First-principles data

We ran r²SCAN+U, Reuss's bound at 300 K on YMoO3 (space group Pnma) and found that its r2SCAN+U Reuss bulk modulus B_R at 300 K is 174.6 GPa.
When spinel Fe2GeO4 is calculated with r²SCAN+U, Reuss's bound at 300 K, the r2SCAN+U Reuss bulk modulus B_R at 300 K is 179.7 GPa. When it is measured, the bulk modulus is 196 GPa.